According to hybrid DFT (HSE06), TaPb2ScO6 in I4/m, #87 has a mean atomic volume of 13.3 Å³/atom.
According to DFT-PBEsol, InCoFe in I4mm, #107 has a mean atomic volume of 13.8 Å³/atom.
At the MACE-MPA-0 (machine-learned potential) level, SnCs2Cl4I2 in I4/mmm, #139 shows a mean atomic volume of 39.2 Å³/atom.
According to LC-ωPBE, Mg5SnSe4Te2 in P3m1, #156 has a mean atomic volume of 29.6 Å³/atom.